the reaction CHCHCHCC* → C2H2* + CHCC* on Si-terminated NbSi2(10-12) / harmonic transition-state theory on rev-vdW-DF2 (remark: this method missed its lab check on barriers; the surface itself rearranges; the barrier may be far too high, as the path may not begin at the reactant's lowest pose) / log10 of the reverse rate constant in s⁻¹ at 300 °C, per site at unit coverages 0.9
a-InGaZnO4 at a low density of 4.75 g/cm³, O atom (bonded to 4 In; 3.17 Å from the defect) at interstitial H (charge +1; as a hydroxyl; nearest metals In at 2.7 Å, In at 2.8 Å, Zn at 2.9 Å, In at 3.2 Å and In at 3.6 Å) / LAK on r²SCAN geometries (remark: such values missed their lab check; a learned potential made the glass; includes a lasting rearrangement of the glass) / ¹⁷O NMR quadrupolar coupling parameter C_Q 2.02 MHz
rutile TiO2, (001) film strained 25% of the way to the lattice of RhO2, space group P42/mnm / r²SCAN+rVV10 (remark: not checked against measurements) / O character of the VBM 0.98 / Ti contribution to the conduction band minimum 0.97
atomic H adsorbed on bare α-quartz SiO2(0001), closed by siloxane bridges, surface concentration 0.70E14 cm-2 / r²SCAN+rVV10 (remark: not checked against measurements) / E_slab+ads − E_slab − E_ads,free -0.05 eV / adsorption energy relative to ½ H2 2.28 eV
Ti(N(CH3)2)(NH2) adsorbed on the N/Ti-terminated TiN(100) surface / rev-vdW-DF2 / closest Ti(ads)–N(surf) contact 1.88 Å / shortest bond from adsorbate Ti to surface Ti 2.87 Å / closest N(ads)–Ti(surf) contact 2.26 Å / length of the longest Ti-N bond within the adsorbed species 2.07 Å / C–N bond distance in the adsorbate 1.47 Å
BH2F_ads on rhodium (211) / rev-vdW-DF2 (remark: some starts fell apart, so it may be short-lived) / ΔZPE_ads -0.05 eV / Bader net charge Q_ads -0.01 e / work function shift on adsorption at 1 adsorbate per 1.07 nm² 0.13 eV / wavenumber of the stiffest harmonic adsorbate mode 1756 1/cm
sapphire (Al2O3), Ga_Al, total magnetization (μB): 1 for q = -1, 0 for q = -2 / DD-r²SCAN (remark: one charge is never the lowest (negative U); such values missed their lab check) / relaxation energy in charge state -1, from the equilibrium geometry of charge state -2 1.81 eV / Huang–Rhys factor on the q = -1 potential energy surface, starting from the q = -2 structure 39 / accepting-mode phonon energy ħΩ for charge state -1, along the -1/-2 configuration coordinate 40 meV / relaxation energy in charge state -2, from the equilibrium geometry of charge state -1 1.77 eV / Huang–Rhys factor on the q = -2 potential energy surface, starting from the q = -1 structure 39 / accepting-mode phonon energy ħΩ for charge state -2, along the -1/-2 configuration coordinate 39 meV
amorphous TiO2 with 4.1 OH per nm², reaction O-H* + Mo(NtBu)2(NMe2)2 → O-Mo(NtBu)(NHtBu)(NMe2)2* (Mo(NtBu)2(NMe2)2 = bis(tert-butylimido)bis(dimethylamido)molybdenum), 1.46 nm² cell / optB88-vdW//r²SCAN+rVV10 (remark: r2SCAN+rVV10 missed its lab check on barriers; one patch of a glass that a learned potential made) / surface reaction barrier starting from the adsorbed state 0.24 eV / energy of the transition state with respect to the separated reactants -1.58 eV
product complex of the gas-phase silylation Ti(N(CH3)2)4 + SiH4 → Ti(N(CH3)2)3(SiH3) + HN(CH3)2, singlet spin state / ωB97X-D3(BJ) / entropy with respect to the infinitely separated reactants (298 K, 1 bar) -151.7 J/(mol K) / sum of Hirshfeld charges on the atoms of the first reactant 0.12 e
β-Ga2O3 (C2/m) with Ce on 2.5% of the Ga sites (9.5×10²⁰ cm⁻³), periodic array of neutral dopants, site beside 6 O, at the undoped r2SCAN lattice, no spin-orbit coupling / r2SCAN (remark: not checked against measurements; dopant states pin the Fermi level, so the carrier count is an estimate) / Ce contribution to the conduction band minimum 0.4 % / Ec(minority spin) − Ec(majority spin) 0.003 eV
amorphous In-Ga-Zn oxide (In:Ga:Zn = 1:3:2), Zn atom (bonded to 4 O; 2.62 Å from the defect) at an O vacancy (charge +2; the missing O was bonded to 1 Ga and 2 Zn; nearest metals Zn at 2.4 Å, Zn at 2.6 Å, Ga at 2.8 Å, Ga at 3.4 Å and Ga at 3.4 Å) / LAK on r²SCAN geometries (remark: such values missed their lab check; a learned potential made the glass) / ⁶⁷Zn C_Q -32.2 MHz
amorphous In-Ga-Zn oxide (In:Ga:Zn = 3:2:1), O atom (bonded to 3 Ga; 2.90 Å from the defect) at an O vacancy (charge +2; the missing O was bonded to 2 In and 1 Ga; nearest metals In at 2.0 Å, In at 2.4 Å, Ga at 2.6 Å, Ga at 3.0 Å and Ga at 3.4 Å) / HSE06 on r²SCAN geometries (remark: such values missed their lab check; a learned potential made the glass) / ¹⁷O NMR quadrupolar coupling parameter C_Q 4.57 MHz
isolated Cu adatom on Co(0001) with 25% In in the top layer / RPBE (remark: the added element's arrangement is assumed) / adatom–Co bond length (shortest) at the most stable site 2.46 Å / elevation above the unadsorbed surface's outermost atom at the energetically lowest site 0.96 Å / Bader charge at the lowest-energy site -0.09 e / absolute Hirshfeld spin moment of the adatom at its most stable site 0.03 Bohr magnetons
neutral Cr atom interacting with a neutral In atom in vacuum, lowest electronic state found, classical scattering, repulsive part of the potential, vs. center-of-mass energy / scalar-relativistic PBE0 (remark: not checked against measurements) / momentum transfer cross-section σmt at a collision energy of 100 eV 4.49 Å² / momentum transfer cross-section σmt at a collision energy of 300 eV 2.68 Å² / momentum transfer cross-section σmt at a collision energy of 1000 eV 1.42 Å² / momentum transfer cross-section σmt at a collision energy of 3000 eV 0.750 Å²
neutral Na atom interacting with a neutral Kr atom in vacuum, collision: head-on, energy: CM frame, electronic state: lowest found / scalar-relativistic CCSD(T) (remark: not checked against measurements) / distance of closest approach at 1 eV 2.260 Å / distance of closest approach at 3 eV 1.940 Å / distance of closest approach at 10 eV 1.602 Å / distance of closest approach at 30 eV 1.279 Å / distance of closest approach at 100 eV 0.929 Å / distance of closest approach at 300 eV 0.693 Å
ligand-exchange pathway from Rh(CH2CHCH2)3 + SiH2I2 to Rh(CH2CHCH2)2I + SiH2ICH2CHCH2 in the gas phase / transition-state theory with Eckart tunneling on PBE0-D3(BJ)//ωB97X-D3(BJ) (remark: not checked against measurements) / log10 k_HPL at 100 °C (k in cm³/molecule/s) -18.8 / log10 k_HPL at 200 °C (k in cm³/molecule/s) -18.3 / log10 k_HPL at 300 °C (k in cm³/molecule/s) -17.9 / log10 k_HPL at 400 °C (k in cm³/molecule/s) -17.6
AlN(0001) with 3/4 ML NH2 and 1/4 ML NH3 on the top-layer Al atoms, reaction NH2* + butanal → N=C4H8* + H2O, surface cell area 1.00 nm², p = 10 Pa / transition-state theory on HSE06-D3(BJ)//r²SCAN+rVV10 (remark: r2SCAN+rVV10 missed its lab check on sticking probabilities; a higher saddle may lie on the way; a lower path may exist; a lower, reacted state exists; other bonds change too; the polar slab has an unscreened field; with estimated vibrations) / Arrhenius Ea of the reaction from the adsorbed state at 250 °C 1.95 eV / log10 of the surface reaction rate constant relative to the adsorbed state, k in s⁻¹, T = 250 °C -8.1 / log10 kr (reverse reaction, kr in s⁻¹) at 250 °C -3.1 / log10 of the reactive sticking coefficient at 250 °C -21.1
aqueous cleavage of the Hf-N bond of Hf(NH2)3-NHHf(NH2)3 (a cluster model of a nitrogen-rich nitride of Hf) by H3PO4, 3 extra explicit H2O, [etchant] = 1 M, incoming ligand coordinates to the metal first / ωB97M-V/SMD//B3LYP-D4 (remark: this method missed its lab check; includes the metal's uptake of water; the metal may hold too few waters; forms with a further bridge, which can be much lower, were left out) / Gibbs energy ΔG at 25 °C of the third intermediate referenced to the separated reactants (uncleaved bond, new ligand other than water at the metal centre) -606.2 kJ/mol / relative Gibbs energy of TS4 (hydrogen transfer, 25 °C, separated reactants taken as zero) -574.6 kJ/mol / Gibbs energy of the fourth intermediate relative to the separated reactants (with the bond whole and a new group other than water on the metal, 25 °C) -584.4 kJ/mol / ΔG of TS5 (Hf–N cleavage) vs. separated reactants at 25 °C -529.4 kJ/mol / ΔGPC relative to isolated reactants (T = 25 °C) -552.8 kJ/mol
fragmentation pathway [AlFCl2]⁺ → AlCl2 + [F]⁺ (gas phase) / ωB97M-V//ωB97X-D3(BJ) (remark: not checked against measurements) / E_diss at 0 K 12.40 eV
H⁺ bonded to N at the 180° (21-30) domain wall in wurtzite AlN, IDB* inversion domain boundary, kinks every 2½ unit cells, wall step by motion of these kinks, defect charge +1, 1 defect per 82 Å² of wall / r²SCAN on r²SCAN+rVV10 geometries (remark: not checked against measurements; the defect partly reverses its neighbours; uncorrected for its images' field, which can attract the wall) / binding energy of the defect to the domain wall, positive for attraction 0.523 eV / abs(ΔE) between the two domains 0.000 eV
hexagonal GaN (P63mc) with Be substituting for 2.78% of the Ga atoms (1.2×10²¹ cm⁻³), neutral dopants on a regular lattice, r2SCAN cell of the dopant-free crystal, SOC off / HSE06 on r²SCAN geometries (remark: not checked against measurements) / dopant-induced VB edge shift (host-core reference) 0.150 eV / spectral weight PKm(k) of the valence band edge state 96 % / Be contribution to the valence band maximum 0.5 % / doping-induced conduction band edge shift (aligned at the host cores) 0.084 eV / spectral weight retained by the conduction band edge 100 % / Be contribution to the conduction band minimum 0.4 %
substitutional As at the Co site 3.8 Å below the Si-terminated CoSi2(111) surface / r²SCAN+rVV10 on rescaled rev-vdW-DF2 geometries (remark: the same calculation in rev-vdW-DF2 missed its lab check on pure metals; the thin clean slab is slightly more stable with its upper planes slid) / substitution energy of As for Co (As referenced to gas-phase AsH3 minus 3/2 H2, Co to ferromagnetic bulk Co) 1.45 eV
h-BN, N_B, at the measured lattice, charge 0, atom: N with 3 N at 1.48 Å, part of the defect / PBEsol ΔSCF on r²SCAN geometries (remark: such values missed their lab check) / N 1s XPS chemical shift relative to the defect-free host 3.58 eV
reactant complex of the gas-phase ligand exchange Ru(Me-amd)2(CO)2 + AlH3 → RuH(Me-amd)(CO)2 + AlH2(Me-amd), singlet; Me-amd: N,N'-dimethylacetamidinate / ωB97X-D3(BJ) / Ru-N internuclear distance for the bond broken in going from reactants to products 2.10 Å / Ru-N Mayer bond order (bond broken by the reaction) 0.83 / Al-H internuclear distance for the bond broken in going from reactants to products 1.60 Å / Al-H Mayer bond order (bond broken by the reaction) 0.93 / Ru-H internuclear distance for the bond formed in going from reactants to products 3.85 Å / Mayer bond order of the Ru–H bond formed in the reaction 0.00